Simulation summary

We ran r2SCAN meta-GGA on a two-dimensional (2D) nanosheet of C5 Ge2 Si3 (Imm2, #44) (1-layer slab) and found that its density of states within about 0.2 eV of the Fermi level is 0.113 states/eV per atom.
We ran r2SCAN+rVV10 on Nb substituting for Y in A-type Y2O3 (P-3m1) (1 in 18) and found that its substitution energy is 4.7 eV.
We ran HSE06 hybrid DFT on a neutral V_{S} center (next to 6 Pb) in Pb1 S1 Se1 Sn1 (R3m, #160) (32 atoms per supercell) and found that its calculated gap between filled and empty levels is 0.000 eV.
We ran HSE06 hybrid DFT on an Al_{Sn} center in La9 Sc1 Sn2 (P4/mmm, #123) (1/4 substitution) (remark: doubtful: it includes the strain energy of another functional's geometry) and found that its substitution energy is 1.2 eV.
We ran HSE03 on the (001) facet of O4 Se1 Sr1 (I4_1/a, #88) (6.1 Å slab) and found that its electron affinity is 2.7 eV.
We ran PET-OMat-S (machine-learned potential) on Nb1 O4 V1 (Pmma, #51) and found that its volume is 19 Å³/atom.
We ran DFT-LDA on a neutral W_{Li} center in F6 Li2 W1 (P-31m, #162) (27-atom supercell, elemental reference states) and found that its defect formation energy is 9.1 eV.
We ran PBEsol+DMFT on Ca2 Fe1 P2 Ru3 Si2 (C2, #5) and found that its calculated band gap is 0.0 eV.